Calculated properties

Task: estimate the r2SCAN result for LaYPdGa (space group Amm2).
Answer: shear modulus μ 24.6 GPa, modulus of elasticity in tension 66.0 GPa, Poisson's ratio 0.34, theoretical density 6.67 g/cm^3, B 68.1 GPa and elastic anisotropy (universal index) 0.36

Task: estimate the r2SCAN+rVV10 result for La6As5S (space group C2/m).
Answer: shear modulus μ 45.0 GPa, modulus of elasticity in tension 112 GPa, Poisson's ratio 0.25, theoretical density 5.97 g/cm^3, B 74.3 GPa and elastic anisotropy (universal index) 0.93

Task: estimate the r2SCAN result for ZnSbF5 (space group Cc).
Answer: shear modulus μ 13.8 GPa, modulus of elasticity in tension 32.8 GPa, Poisson's ratio 0.19, theoretical density 4.50 g/cm^3, B 16.4 GPa and elastic anisotropy (universal index) 4.5

Q: What does r2SCAN+rVV10 give for anti-Ruddlesden–Popper Ba4As2O (space group I4/mmm)?
A: The shear modulus μ is 24.6 GPa, the modulus of elasticity in tension is 62.3 GPa, the Poisson's ratio is 0.27, the theoretical density is 5.23 g/cm^3, the B is 44.3 GPa and the elastic anisotropy (universal index) is 0.26.

Q: What does r2SCAN+U give for La2Mn2O7 (space group Fd-3m)?
A: The shear modulus μ is 92.3 GPa, the modulus of elasticity in tension is 236 GPa, the Poisson's ratio is 0.28, the theoretical density is 6.10 g/cm^3, the B is 177 GPa and the elastic anisotropy (universal index) is 0.13.

Q: What does r2SCAN+rVV10 give for Zn(C2NF3)2(AsF6)2 (space group P21/c)?
A: The shear modulus μ is 6.8 GPa, the modulus of elasticity in tension is 17.9 GPa, the Poisson's ratio is 0.32, the theoretical density is 2.98 g/cm^3, the B is 14.8 GPa and the elastic anisotropy (universal index) is 4.7.

Task: estimate the r2SCAN result for SrCoZr2N4 (space group Cmcm).
Answer: shear modulus μ 102 GPa, modulus of elasticity in tension 256 GPa, Poisson's ratio 0.25, theoretical density 6.16 g/cm^3, B 171 GPa and elastic anisotropy (universal index) 0.14

Q: What does r2SCAN give for Sc5Pd4Cu (space group P4/mmm)?
A: The shear modulus μ is 39.6 GPa, the modulus of elasticity in tension is 107 GPa, the Poisson's ratio is 0.35, the theoretical density is 6.70 g/cm^3, the B is 116 GPa and the elastic anisotropy (universal index) is 0.17.

As measured, CaB3O3(OH)5·H2O (P-1) has a density of 2.12 g/cm³ (meyerhofferite, specific gravity of mineral).
Q: What does r2SCAN+rVV10 give for meyerhofferite (CaB3O3(OH)5·H2O)?
A: The shear modulus μ is 23.7 GPa, the modulus of elasticity in tension is 59.6 GPa, the Poisson's ratio is 0.26, the theoretical density is 2.22 g/cm^3, the B is 38.5 GPa and the elastic anisotropy (universal index) is 1.1.

Q: What does r2SCAN+U give for CaFeV(P2O7)2 (space group P1)?
A: The shear modulus μ is 36.9 GPa, the modulus of elasticity in tension is 91.7 GPa, the Poisson's ratio is 0.24, the theoretical density is 3.01 g/cm^3, the B is 50.8 GPa and the elastic anisotropy (universal index) is 2.0.

Task: estimate the r2SCAN result for RbGa3 (space group I-4m2).
Answer: shear modulus μ 28.5 GPa, modulus of elasticity in tension 68.4 GPa, Poisson's ratio 0.20, theoretical density 4.96 g/cm^3, B 37.7 GPa and elastic anisotropy (universal index) 0.70

Measurements on PtAl (P213) find a density of 12.8 g/cm³ (X-ray).
Task: estimate the r2SCAN result for FeSi-type PtAl.
Answer: shear modulus μ 83.6 GPa, modulus of elasticity in tension 221 GPa, Poisson's ratio 0.32, theoretical density 12.7 g/cm^3, B 204 GPa and elastic anisotropy (universal index) 0.01